According to PBEsol, GaNbO4 in I-4 has a K0 of 53 GPa.